Simulation summary

Compound, System, Method, Remark, Result
bare (0001)-oriented cobalt surface, "ordered monolayer of the thiol C6H5F9S (R-SH → RS* + ½ H2, R = 1H,1H,2H,2H-perfluorohexyl), 3.17 molecules per nm², 1 per cell", optB88-vdW on rev-vdW-DF2 geometries, this kind of calculation missed its lab check; such changes were mostly too negative; noisy by about 0.05 eV, ΔΦ -0.66 eV
hydroxylated α-Al2O3(1-102) with terminal and bridging OH densities of 4.1 and 4.1 nm⁻² respectively, "ordered monolayer of the aminosilane C14H16F17NSi (O-H* + R-SiMe2(NMe2) → O-SiMe2R* + HNMe2, R = 1H,1H,2H,2H-perfluorodecyl), 2.74 molecules per nm², 2 per cell", rev-vdW-DF2, this kind of calculation missed its lab check; such changes were mostly too negative, "ΔΦ (vacuum level shift, no band bending) 0.99 eV"
bare (110)-oriented tantalum surface, "ordered monolayer of the phosphonic acid C11H25O4P (R-PO(OH)2 → RPO3H* + ½ H2, R = 11-hydroxyundecyl), 3.72 molecules per nm², 2 per cell", r2SCAN+rVV10 on rev-vdW-DF2 geometries, this kind of calculation missed its lab check; such changes were mostly too negative, ΔΦ -2.53 eV
bare (111)-oriented nickel surface, "ordered monolayer of the alcohol C8H18O (R-OH → RO* + ½ H2, R = octyl), 5.5 molecules per nm², 2 per cell", optB88-vdW on rev-vdW-DF2 geometries, this kind of calculation missed its lab check; such changes were mostly too negative; noisy by about 0.05 eV, ΔΦ -2.17 eV
bare ZnO(10-10) in the wurtzite structure, "ordered monolayer of the thiol C6H5F9S (R-SH → RS* + H*, R = 1H,1H,2H,2H-perfluorohexyl, H* on a surface anion), 2.39 molecules per nm², 2 per cell", rev-vdW-DF2, this kind of calculation missed its lab check; such changes were mostly too negative, "ΔΦ (vacuum level shift, no band bending) -0.07 eV"
bare (111)-oriented gold surface, "ordered monolayer of the phosphonic acid C12H11O3P (R-PO(OH)2 → RPO3H* + ½ H2, R = biphenyl-4-yl), 3.43 molecules per nm², 1 per cell", optB88-vdW on rev-vdW-DF2 geometries, this kind of calculation missed its lab check; such changes were mostly too negative; noisy by about 0.05 eV; without the herringbone reconstruction, ΔΦ -0.83 eV
clean β-Ga2O3(010), "ordered monolayer of the alcohol C10H5F17O (R-OH → RO* + H*, R = 1H,1H,2H,2H-perfluorodecyl, H* on a surface anion), 1.46 molecules per nm², 1 per cell", optB88-vdW on rev-vdW-DF2 geometries, this kind of calculation missed its lab check; such changes were mostly too negative; includes a rearrangement of the surface, "ΔΦ (vacuum level shift, no band bending) 0.07 eV"
bare NiAl(110), "ordered monolayer of the phosphonic acid C12H27O3P (R-PO(OH)2 → RPO3H* + ½ H2, R = dodecyl), 4.33 molecules per nm², 1 per cell", BEEF-vdW on rev-vdW-DF2 geometries, this kind of calculation missed its lab check; such changes were mostly too negative, ΔΦ -1.86 eV
bare monoclinic HfO2(001), "ordered monolayer of the thiol C7H8S (R-SH → RS* + H*, R = benzyl, H* on a surface anion), 3.79 molecules per nm², 2 per cell", BEEF-vdW on rev-vdW-DF2 geometries, this kind of calculation missed its lab check; such changes were mostly too negative; the surface may rebuild to a lower form, "ΔΦ (vacuum level shift, no band bending) -1.16 eV"
bare (100)-oriented copper surface, "ordered monolayer of the thiol C7H8S (R-SH → RS* + ½ H2, R = benzyl), 5.26 molecules per nm², 2 per cell", optB88-vdW on rev-vdW-DF2 geometries, this kind of calculation missed its lab check; without the metal adatoms that real thiolates bind; such changes were mostly too negative; noisy by about 0.05 eV, ΔΦ -1.19 eV